DFT results

Mo(110) (clean surface), surface Mo atom (bonded to 10 Mo, and to C and O of the adsorbate; level with the adsorbate-free surface's top heavy atom; one of 3 alike) beside the adsorbed product of the step CoCp(CO)2 → Co(C5H5)(CO)* + CO*, coverage 0.89 × 10¹⁴ cm⁻²
functional: r2SCAN ΔSCF on r2SCAN+rVV10 geometries
remark: its lab check passed, but had no case like this; the product may have lower forms
molybdenum 3d5/2 electron binding energy below the Fermi level after calibration against a single experimental peak: 227.85 eV
XPS chemical shift of Mo 3d5/2 from the substrate component: -0.04 eV
initial-state term of ΔEB(Mo 3d5/2) relative to the substrate line: 0.08 eV
final-state relaxation term in BE(Mo 3d5/2) − BE(substrate Mo 3d5/2): -0.12 eV

Mo(110)–amorphous SiO₂–Mo(110) junction with O added at an areal density of 1.8 nm⁻², Mo atom (bonded to 14 Mo at 2.72 to 3.20 Å; 4.4 Å into the electrode from the electrode's outer plane) in a stack
functional: r2SCAN ΔSCF
remark: atoms' shifts narrowly missed their lab check; one small model of the interface; the stack has a lower, rebuilt form
Mo 3d5/2 CEBE (zero at EF, scale calibrated to one measured line): 228.07 eV
Mo 3d core-level shift (CLS) with respect to the mean line inside the electrode: 0.00 eV

(101) surface of α-cristobalite SiO₂ with a single-silanol density of 4.9 nm⁻², Mo atom (in Cl2H2MoNO; bonded to O, N and 2 Cl, and to O of the surface) of the adsorbed product of the step O-MoOCl3* + NH3 → O-MoOCl2(NH2)* + HCl (earlier: MoOCl4 binds at O-H and loses Cl as HCl), coverage 0.61 × 10¹⁴ cm⁻²
functional: r2SCAN ΔSCF on r2SCAN+rVV10 geometries
remark: its lab check passed, but had no case like this; its calibration, in a metal, may not carry over; the product may have lower forms; less sure, as electrons probably drifted into a level that the hole pulls down; functionals disagree widely; less sure for a transition metal in a compound
Mo 3d5/2 core-electron binding energy (CEBE) from the adsorbate-free substrate's vacuum level on a scale anchored to one measured line: 238.85 eV

bare NiAl(110) surface, Mo atom (bonded to 5 Cl, and to Ni of the surface) of intact adsorbed MoCl5, coverage 1.08 × 10¹⁴ cm⁻²
functional: r2SCAN ΔSCF on r2SCAN+rVV10 geometries
remark: its lab check passed, but had no case like this; may be in another magnetic state; its calibration, in a metal, may not carry over; about the mean of a spin-split line; less sure for a transition metal in a compound
molybdenum 3d5/2 electron binding energy below the Fermi level after calibration against a single experimental peak: 227.86 eV

clean NiSi(010) (Pnma setting, b the shortest axis), Mo atom (bonded to 5 Cl, and to 2 Si of the surface) of intact adsorbed MoCl5, coverage 0.89 × 10¹⁴ cm⁻²
functional: r2SCAN ΔSCF on r2SCAN+rVV10 geometries
remark: its lab check passed, but had no case like this; the thin slab distorts; the surface is metastable, as it has a lower form; partly dissociated, with a bond stretched by over 18%; its calibration, in a metal, may not carry over; at best metastable, as a reacted form is lower; about the mean of a spin-split line; less sure for a transition metal in a compound
molybdenum 3d5/2 electron binding energy below the Fermi level after calibration against a single experimental peak: 228.59 eV

Pt(111) (clean surface), Mo atom (in C5MoO5; bonded to 5 C, and to 2 Pt of the surface) of the adsorbed product of the step Mo(CO)6 → Mo(CO)5* + CO*, coverage 0.94 × 10¹⁴ cm⁻²
functional: PBEsol ΔSCF on r2SCAN+rVV10 geometries
remark: its lab check passed, but had no case like this; the program warned about the relaxation's electronic state; its calibration, in a metal, may not carry over; the product may have lower forms; less sure for a transition metal in a compound
molybdenum 3d5/2 electron binding energy below the Fermi level after calibration against a single experimental peak: 227.63 eV

clean (001) face of HfO₂ in the monoclinic phase, Mo atom (in ClMoO2; bonded to 2 O and Cl, and to 2 O of the surface) of reacted MoO2Cl2 (split into ClMoO2 (on Hf and O) and Cl (on Hf)), coverage 0.95 × 10¹⁴ cm⁻²
functional: r2SCAN ΔSCF on r2SCAN+rVV10 geometries
remark: its lab check passed, but had no case like this; the surface is metastable, as it has a lower form; its calibration, in a metal, may not carry over; other products may be lower; less sure, as electrons probably drifted into a level that the hole pulls down; functionals disagree widely; less sure for a transition metal in a compound
Mo 3d5/2 core-electron binding energy (CEBE) from the adsorbate-free substrate's vacuum level on a scale anchored to one measured line: 237.95 eV

Ru(0001), with a quarter layer of O in hcp hollows (2×2), Mo atom (bonded to 4 N, and to O and Ru of the surface) of intact adsorbed Mo(NMe2)4, coverage 0.99 per nm²
functional: RPBE ΔSCF on r2SCAN+rVV10 geometries
remark: its lab check passed, but had no case like this; partly dissociated, with a bond stretched by over 18%; its calibration, in a metal, may not carry over; less sure for a transition metal in a compound
molybdenum 3d5/2 electron binding energy below the Fermi level after calibration against a single experimental peak: 228.88 eV

Co(0001) (clean surface), Mo atom (bonded to 6 F) of intact adsorbed MoF6, coverage 1.19 × 10¹⁴ cm⁻²
functional: PBEsol ΔSCF on r2SCAN+rVV10 geometries
remark: its lab check passed, but had no case like this; its calibration, in a metal, may not carry over; at best metastable, as a reacted form is lower; about the mean of a spin-split line; less sure for a transition metal in a compound
molybdenum 3d5/2 electron binding energy below the Fermi level after calibration against a single experimental peak: 230.08 eV